First-principles data

With rSCAN, we obtain for orthorhombic Pt<sub>2</sub>NiZn (Cmmm) an energy of formation of -0.36 eV/atom.

With r²SCAN+SOC, we obtain for HfMo2Si2C5 (P3m1) an energy of formation of 0.06 eV/atom.

With PET-OMat-S (machine-learned potential), we obtain for orthorhombic Y<sub>2</sub>Rh<sub>2</sub>Cu (Immm) an energy of formation of -0.66 eV/atom.

Calculations on Ni6HfAl (P-6m2) with MACE-MPA-0 (machine-learned potential) yield an energy of formation of -0.43 eV/atom.

With MACE-MPA-0 (machine-learned potential), we obtain for orthorhombic Sc<sub>4</sub>Sb<sub>3</sub>Se (Cmmm) an energy of formation of -1.10 eV/atom.

Calculations on orthorhombic In<sub>2</sub>Al<sub>2</sub>N<sub>3</sub>As (Pmm2) with PET-OMat-S (machine-learned potential) yield an energy of formation of -0.40 eV/atom.

Calculations on tetragonal Mg<sub>2</sub>ScAu (P4mm) with WC (remark: doubtful: it includes the strain energy of another functional's geometry) yield an energy of formation of -0.42 eV/atom.

Calculations on triclinic Au<sub>2</sub>InGaTe<sub>4</sub> (P1) with r²SCAN+D3(BJ) yield an energy of formation of -0.23 eV/atom.

With TM, we obtain for orthorhombic Ta<sub>2</sub>NbMoS<sub>8</sub> (Pmm2) (remark: doubtful: it includes the strain energy of another functional's geometry) an energy of formation of -1.11 eV/atom.

With r2SCAN, we obtain for TaRuNiAl (F-43m) an energy of formation of -0.52 eV/atom.

With WC, we obtain for hexagonal Ca<sub>3</sub>IrAl<sub>3</sub>Si<sub>2</sub> (P-62m) (remark: doubtful: it includes the strain energy of another functional's geometry) an energy of formation of -0.58 eV/atom.

With HSE06, we obtain for tetragonal BaCa<sub>5</sub>Ga<sub>2</sub>O<sub>2</sub> (I4/mmm) an energy of formation of -1.31 eV/atom.

With HSE06+D3(BJ), we obtain for MgTl2S4 (R-3m) an energy of formation of -0.69 eV/atom.

With rMS-RPBEl, we obtain for trigonal Ti<sub>2</sub>TaAlC<sub>2</sub> (P3m1) (remark: doubtful: it includes the strain energy of another functional's geometry) an energy of formation of -0.78 eV/atom.

Calculations on tetragonal ZrTi<sub>3</sub>Ag<sub>2</sub>Cu<sub>2</sub> (I4mm) with PET-OMat-S (machine-learned potential) yield an energy of formation of -0.08 eV/atom.

Calculations on hexagonal GaAlSe<sub>2</sub> (P-6m2) with vdW-DF2 yield an energy of formation of -0.75 eV/atom.

Calculations on hexagonal TaRh<sub>5</sub> (P-62m) with HSE06 yield an energy of formation of -0.45 eV/atom.

Calculations on rhombohedral AlSc<sub>3</sub>O<sub>6</sub> (R3) with r²SCAN+rVV10 yield an energy of formation of -3.72 eV/atom.

With r2SCAN, we obtain for hexagonal ZrNiCuAl (P-6m2) an energy of formation of -0.52 eV/atom.

With PET-OMAD-S (machine-learned potential), we obtain for Nb3Cu (Cmmm) an energy of formation of 0.05 eV/atom.

With PBEsol, we obtain for trigonal MoTa<sub>2</sub>V<sub>3</sub>C<sub>3</sub> (P3m1) an energy of formation of -0.49 eV/atom.

With SevenNet-0 (machine-learned potential), we obtain for rhombohedral KAlC<sub>2</sub>O<sub>6</sub> (R-3) an energy of formation of -1.98 eV/atom.

Calculations on rhombohedral Mg<sub>3</sub>HgTe<sub>4</sub> (R3m) with MACE-MPA-0 (machine-learned potential) yield an energy of formation of -0.72 eV/atom.

As measured, K2PtCl4 (P4/mmm) has a formation enthalpy of -1054.4 kJ/mol (298 K). Calculations on K2PtCl4 (P4/mmm) with PBEsol yield an energy of formation of -1.39 eV/atom.

Calculations on tetragonal Mg<sub>3</sub>Cu<sub>2</sub>Sn (P4/mmm) with r2SCAN yield an energy of formation of -0.06 eV/atom.

Calculations on rhombohedral Y<sub>2</sub>In<sub>2</sub>S (R-3m) with vdW-DF2 yield an energy of formation of -0.95 eV/atom.

Calculations on trigonal In<sub>2</sub>GaPSb<sub>2</sub> (P3m1) with MACE-MPA-0 (machine-learned potential) yield an energy of formation of -0.14 eV/atom.

With r2SCAN, we obtain for Ag4SiGeS6 (Cm) an energy of formation of -0.37 eV/atom.

Calculations on monoclinic Ag<sub>2</sub>B<sub>2</sub>Te<sub>2</sub>SSe (C2) with r2SCAN yield an energy of formation of -0.04 eV/atom.

Calculations on monoclinic Ba<sub>2</sub>LaAsO<sub>6</sub> (C2/m) with r²SCAN+D3(BJ)-ATM yield an energy of formation of -2.81 eV/atom.

Calculations on 1T-GeTe<sub>2</sub> with MACE-MPA-0 (machine-learned potential) (remark: doubtful: it includes the strain energy of another functional's geometry) yield an energy of formation of 0.01 eV/atom.

Calculations on rhombohedral RbZnCdBO<sub>3</sub>Cl<sub>2</sub> (R3) with MACE-MPA-0 (machine-learned potential) yield an energy of formation of -1.91 eV/atom.